Computed values

Q: What does DFT (PBEsol) give for a (0001) slab of hexagonal molybdenum disilicide (6.6 Å thick layer)?
A: The vacuum work function is 4.3 eV.
Measurements on MoSi2 (I4/mmm) find a work function of 4.73 eV.

Task: estimate the DFT (PBE) result for Ti3Ta3C4N2 [P4mm].
Answer: lattice parameter a 3.110 angstrom and c 13.13 angstrom

Q: What does DFT (PBEsol) give for Ti substituting for Ta in TaMoCo6 [P4/mmm] (1 in 4)?
A: The energy of substitution is -0.3 eV.

Task: estimate the HSE06@PBE result for a nanosheet of monoclinic HfZrS4 [C2/m] (number of layers: 2).
Answer: calculated band gap 2.0 eV

Task: estimate the revPBE result for cubic Al3In [Pm-3m].
Answer: density of electronic states g(E) within roughly 0.4 eV on either side of the Fermi level 0.448 states/eV per atom and enthalpy of mixing ΔH_mix with respect to pure Fm-3m aluminum and Fm-3m indium 177.1 meV atom⁻¹

Q: What does PBE0@PBE give for rhombohedral Sb2Se2Te [R-3m]?
A: The calculated smallest valence-to-conduction band gap at the same k-point is 0.851 eV.

Q: What does GFN1-xTB (tight binding) give for monoclinic Al12As9Sb2P [Pm]?
A: The alloy formation enthalpy from the Pmm2 parent compounds Al4As3Sb and Al4As3P is -5.255 meV atom⁻¹.

Q: What does WC give for a (010) slab of orthorhombic HfTaNbC3 [Imm2] (6.7 Å thick layer)?
A: The density of electronic states g(E) within roughly 0.2 eV on either side of the Fermi level is 0.259 states/eV per atom.

Q: What does DFT (r2SCAN) give for tetragonal BaSrRuSnO6 [I-4]?
A: The largest atomic spin magnetic moment is 1.155 μB.

Q: What does DFT (r2SCAN) give for a neutral O vacancy (site 4 of 4) in K6Si2O7 [P21/c] (30-atom cell, from the pure elements)?
A: The formation energy is 6.2 eV.

Q: What does DFT (PBEsol) give for a neutral Cd-on-Te antisite defect (CdTe) in monoclinic Cd4S2SeTe [Pm] (calculated in a cell of 32 atoms)?
A: The calculated widest DOS gap near the Fermi level EF is 0.601 eV and the calculated energy gap between occupied and unoccupied states is 0.059 eV.

Q: What does DFT (PBE) give for HfTiSiGeO8 [I-4m2]?
A: The ε∞ (isotropic average) is 5.097, the mean long-wavelength refractive index is 2.258 and the birefringence (ne − no) is 0.064.